hafnium tungsten nitride HfWN₂ (space group P6̄m2), substitutional vanadium impurity at the hafnium site, 1 in 9 / MACE-MPA-0 (machine-learned potential) / ΔE_sub: 0.0 eV
hcp Al (space group P6₃/mmc), substitutional cadmium (Cd_{Al}), 1 in 48 / GGA-PBEsol / ΔE_sub: 0.7 eV
Ca₂Si₃C (space group R32), substitutional chlorine impurity at the carbon site (Cl_{C}), 1 in 4 / PBEsol+D3(BJ) (remark: doubtful: it includes the strain energy of another functional's geometry) / ΔE_sub: -1.2 eV
titanium tantalum silicide TiTaSi₄ (space group C2), substitutional arsenic impurity at the silicon site (As_{Si}) (site 1 of 4), 1 in 20 / r²SCAN / ΔE_sub: 1.0 eV
AlGaAs2 (space group P4/mmm), Zn substituting for Al, 1 in 8 / GGA-PBE / ΔE_sub: 0.5 eV
hafnium titanium oxide HfTi₃O₈ (space group Cm), substitutional nitrogen impurity at the oxygen site (N_{O}) (site 1 of 8), 1 in 24 / LDA (remark: doubtful: it includes the strain energy of another functional's geometry) / ΔE_sub: 5.7 eV
zirconium tantalum carbide ZrTaC₂ (space group R3̄m), substitutional hafnium impurity at the tantalum site (Hf_{Ta}), 1 in 7 / GGA-PBEsol / ΔE_sub: -0.6 eV
WVS4 (space group P-6m2), Fe substituting for W, 1 in 4 / PBE+D3(BJ) / ΔE_sub: 2.5 eV
Si, substitutional gallium (Ga_{Si}), 1 in 54 / r²SCAN (remark: doubtful: it includes the strain energy of another functional's geometry) / ΔE_sub: 0.7 eV
tantalum tungsten sulfide TaWS₄ (space group P3̄m1), substitutional scandium impurity at the tantalum site (Sc_{Ta}), 1 in 6 / PBE+D3(BJ) / ΔE_sub: 0.0 eV
InGa2Al3N6 (space group P1), Si substituting for Ga (site 2 of 2), 1 in 4 / PET-OMAD-S (machine-learned potential) / ΔE_sub: -1.1 eV
niobium tungsten molybdenum sulfide Nb₂WMoS₈ (space group Pmm2), substitutional iron impurity at the molybdenum site (Fe_{Mo}), 1 in 4 / r2SCAN+rVV10 (remark: doubtful: it includes the strain energy of another functional's geometry) / ΔE_sub: 1.9 eV